At the HISS level, Br6 Hf1 Mn1 (space group R-3, rhombohedral) (remark: doubtful) shows a directionally averaged hole effective mass (harmonic mean) of 0.968 m_0. According to PET-OMAD-S (machine-learned potential), Cd2 Mg1 S2 Te1 (space group P3m1, trigonal) has a lowest optical-branch frequency at the BZ center (negative for an imaginary mode) of 33.99 cm⁻¹. At the vdW-DF-cx level, thiogallate-type CdAl2S4 shows a ΔE_f of -1.09 eV atom⁻¹. At the PET-MAD-S 1.6 (machine-learned potential) level, In4 P3 Sb1 (space group Amm2, orthorhombic) shows a volume per atom of 27.9 Å³/atom. At the r²SCAN-L level, Zr3Zn (space group Pmmm) shows a DOS within ~0.2 eV of E_F of 1.136 states/eV per atom. According to M11, SrO3 (space group Aea2) has a calculated smallest valence-to-conduction band gap at the same k-point of 10.22 eV. At the PBEsol+DMFT level, B19 MoPt shows a maximum long-time d-shell magnetic moment in the paramagnetic phase of 0.085 μ_B, a max. d-shell μ_inst of 1.755 μ_B and a m*/m_band of 1.082. According to SCAN, SnGe5Si2 (space group P3m1) (remark: doubtful: it includes the strain energy of another functional's geometry) has a ΔE_f of 0.07 eV atom⁻¹.